Formula	System	Theory	Remark	Thermodynamic threshold (T = 0 K) [eV]
I atom elimination from SnFI2 upon gas-phase electron capture to leave the SnFI⁻ anion	-	r2SCAN-D4//ωB97X-D3(BJ)	not checked against measurements	-0.60
gas-phase dissociative electron attachment e⁻ + BMe2(SiCl3) → BMe2⁻ + SiCl3	-	B2GP-PLYP-D3(BJ)//ωB97X-D3(BJ)	not checked against measurements	3.82
gas-phase dissociative ionization e⁻ + BMe2Cl → BMe2⁺ + Cl + 2 e⁻	-	CCSD(T)//ωB97X-D3(BJ)	not checked against measurements	11.40
the gas-phase dissociative electron attachment e⁻ + AlCl2(OSiMe3) → AlCl2 + OSiMe3⁻	-	PBE0-D3(BJ)//ωB97X-D3(BJ)	not checked against measurements	2.71
gas-phase dissociative ionization e⁻ + Zn(SMe) → Zn + SMe⁺ + 2 e⁻	-	r2SCAN-D4//ωB97X-D3(BJ)	not checked against measurements	10.19
the gas-phase dissociative electron attachment e⁻ + HfCp2H2 → HfCpH2 + Cp⁻	-	B2GP-PLYP-D3(BJ)//ωB97X-D3(BJ)	not checked against measurements	3.25
the gas-phase dissociative electron attachment e⁻ + InCl2(NC4H8) → InCl(NC4H8)⁻ + Cl	ligand: pyrrolidino	ωB97M-V//ωB97X-D3(BJ)	not checked against measurements	1.19
gas-phase ion-pair formation e⁻ + RuCpEt(CO)2 → RuEt(CO)2⁺ + Cp⁻ + e⁻	-	ωB97M-V//ωB97X-D3(BJ)	not checked against measurements	8.95
the gas-phase ion-pair formation e⁻ + pyrrolidine → NC4H8⁺ (rearranged) + H⁻ + e⁻	-	PBE0-D3(BJ)//ωB97X-D3(BJ)	not checked against measurements	8.38
gas-phase electron–HfClBr collision process yielding the HfCl⁺ fragment ion, a neutral Br atom and 2 free electrons	-	PBE0-D3(BJ)//ωB97X-D3(BJ)	not checked against measurements	11.51
the gas-phase dissociative ionization e⁻ + SiHF2 → SiHF⁺ + F + 2 e⁻	-	r2SCAN-D4//ωB97X-D3(BJ)	not checked against measurements	14.71
gas-phase ion-pair formation e⁻ + SiMe → Si⁺ + CH3⁻ + e⁻	-	CCSD(T)//ωB97X-D3(BJ)	not checked against measurements	10.99
the gas-phase dissociative ionization e⁻ + Sn(iPr)(NMe2)3 → Sn(NMe2)3⁺ + iPr + 2 e⁻	-	r2SCAN-D4//ωB97X-D3(BJ)	not checked against measurements	8.33
gas-phase dissociative electron attachment e⁻ + GeH2(iPr) → GeH2⁻ + iPr	-	r2SCAN-D4//ωB97X-D3(BJ)	not checked against measurements	0.56
gas-phase ion-pair dissociation e⁻ + ZrF2Cl2 → ZrF2Cl⁺ + Cl⁻ + e⁻	-	CCSD(T)//ωB97X-D3(BJ)	not checked against measurements	9.43
gas-phase dissociative ionization e⁻ + Ni(CO)(PMe3) → Ni(CO) + PMe3⁺ + 2 e⁻	-	ωB97M-V//ωB97X-D3(BJ)	not checked against measurements	9.60
gas-phase dissociative electron attachment e⁻ + GaMe(OMe)2 → GaMe(OMe) + OCH3⁻	-	r2SCAN-D4//ωB97X-D3(BJ)	not checked against measurements	2.21
gas-phase dissociative electron attachment e⁻ + GeEt2Cl2 → GeEtCl2⁻ + C2H5	-	B2GP-PLYP-D3(BJ)//ωB97X-D3(BJ)	not checked against measurements	0.41
the gas-phase ion-pair formation e⁻ + AlBr → Al⁺ + Br⁻ + e⁻	-	B2GP-PLYP-D3(BJ)//ωB97X-D3(BJ)	not checked against measurements	7.13
gas-phase dissociative electron attachment e⁻ + InHMe → InH⁻ + CH3	-	CCSD(T)//ωB97X-D3(BJ)	not checked against measurements	0.76
gas-phase dissociative ionization e⁻ + GeMe3(acac) → GeMe3⁺ + acac + 2 e⁻	acac: acetylacetonato	r2SCAN-D4//ωB97X-D3(BJ)	not checked against measurements	9.53
gas-phase dissociative electron attachment e⁻ + CH2=CHCN → C2H3 + CN⁻	parent molecule: acrylonitrile	PBE0-D3(BJ)//ωB97X-D3(BJ)	not checked against measurements	1.90
gas-phase ion-pair formation e⁻ + Hmmp → CH3OCH2C(CH3)OH⁺ + CH3⁻ + e⁻	parent molecule: 1-methoxy-2-methyl-2-propanol	B2GP-PLYP-D3(BJ)//ωB97X-D3(BJ)	not checked against measurements	9.48
the gas-phase ion-pair formation e⁻ + V(SiH3)Cl3 → V(SiH3)Cl2⁺ (rearranged) + Cl⁻ + e⁻	-	r2SCAN-D4//ωB97X-D3(BJ)	not checked against measurements	7.69